Task: estimate the vdW-DF-C09 result for AsAuPd5 (P4/mmm).
Answer: DOS within ~0.4 eV of EF 0.537 states/eV per atom

Task: estimate the HSE06 result for a neutral Zr-on-Sn antisite (site 3 of 5) in ScZr4Ni5Sn5 (R3m) (45-atom cell) (remark: doubtful: the average over energy may be far from the value at the Fermi level itself, and can even change the other way).
Answer: DOS within ~0.4 eV of EF 0.276 states/eV per atom

Task: estimate the HSE06+D3(BJ) result for Mo2ReS9TeW2 (Cm).
Answer: volume per atom 17.5 A^3/atom

Q: What does PBEsol give for the Bi_{Sc} defect (8-fold site) in Sc5Si3 (P6_3/mcm) (dopant: Bi, 3.33%)?
A: The DOS within ~0.4 eV of EF is 0.704 states/eV per atom.

Q: What does PBEsol give for K3HSe2O8 (tripotassium hydrogen diselenate) (C2/m) (remark: doubtful)?
A: The directional harmonic mean hole mass ⟨1/mh*⟩⁻¹ is 3.441 mₑ.

Task: estimate the vdW-DF result for the Sb_{Ge} defect in Ge2InPd7 (Fmmm) (1/6 substitution) (remark: doubtful: it includes the strain energy of another functional's geometry).
Answer: substitutional energy 0.59 eV

Q: What does PBEsol give for Pb substituting for Ga in Ta4GaP (P4/mcc) (1 in 4)?
A: The substitutional energy is 3.10 eV.

Q: What does WC give for BiPd2Sr (R-3m) (remark: doubtful)?
A: The DOS within ~0.4 eV of EF is 0.473 states/eV per atom.

Task: estimate the r2SCAN result for Pt substituting for Ag in TiMo5IrAg (Pmm2) (1 in 4).
Answer: DOS within ~0.4 eV of EF 0.940 states/eV per atom

Task: estimate the CHGNet 0.3.0 (machine-learned potential) result for F3Li2MoNaO3 (R3).
Answer: K0 39 GPa

Task: estimate the AM05 result for the (110) surface of ScAgCuIn (F-43m) (6.9 Å film) (remark: doubtful: it includes the strain energy of another functional's geometry).
Answer: surface energy per unit area 1.42 J/m2

Task: estimate the AM05 result for AgRbS2Zn (Cmme) (remark: doubtful: it includes the strain energy of another functional's geometry).
Answer: formation enthalpy -0.69 eV/atom